{"formula": "Cd4Sn2SeTe5", "sg": "P3m1", "xc": "r2SCAN", "heat of formation [eV atom⁻¹]": -0.4}
{"formula": "AgNi4Sn", "sg": "F-43m", "xc": "PET-OMat-S (machine-learned potential)", "heat of formation [eV atom⁻¹]": 0.0}
{"formula": "NbW3S2Se6", "sg": "P3m1", "xc": "r2SCAN+D3(BJ)", "heat of formation [eV atom⁻¹]": -0.8}
{"formula": "Ga7As4Sb3", "sg": "R3m", "xc": "LDA", "remark": "doubtful: it includes the strain energy of another functional's geometry", "heat of formation [eV atom⁻¹]": -0.2}
{"formula": "Zn6SeTe5", "sg": "P-4m2", "xc": "optB86b-vdW", "remark": "doubtful: it includes the strain energy of another functional's geometry", "heat of formation [eV atom⁻¹]": -0.4}
{"formula": "Zr2V2CN", "sg": "P2/m", "xc": "r2SCAN+D3(BJ)", "heat of formation [eV atom⁻¹]": -0.9}
{"formula": "BaLuB2O6", "sg": "R-3", "xc": "PBEsol", "heat of formation [eV atom⁻¹]": -2.8}
{"formula": "La2YAlO6", "sg": "R-3", "xc": "r2SCAN+rVV10", "remark": "doubtful: it includes the strain energy of another functional's geometry", "heat of formation [eV atom⁻¹]": -3.7}
{"formula": "LiFeHf2O6", "sg": "R3", "xc": "HSE06", "remark": "doubtful: two programs disagree under PBEsol", "heat of formation [eV atom⁻¹]": -2.8}
{"formula": "AgCuZn2", "sg": "I-4m2", "xc": "HSE06", "remark": "doubtful: it includes the strain energy of another functional's geometry", "heat of formation [eV atom⁻¹]": -0.1}
{"formula": "Ca4MgTe5", "sg": "Immm", "xc": "PBEsol+D3", "remark": "doubtful: it includes the strain energy of another functional's geometry", "heat of formation [eV atom⁻¹]": -1.5}
{"formula": "Al4NPAs2", "sg": "Pm", "xc": "HSE06", "heat of formation [eV atom⁻¹]": -0.6}
{"formula": "Ni3Ag", "sg": "Pm-3m", "xc": "r2SCAN", "heat of formation [eV atom⁻¹]": 0.3}
{"formula": "InAl3AsP3", "sg": "Amm2", "xc": "PBEsol", "heat of formation [eV atom⁻¹]": -0.4}
{"formula": "tantalum oxytriiodide", "sg": "C2/m", "xc": "rVV10", "heat of formation [eV atom⁻¹]": -1.5}
{"formula": "LaYW2N6", "sg": "Amm2", "xc": "PBEsol", "heat of formation [eV atom⁻¹]": -1.0}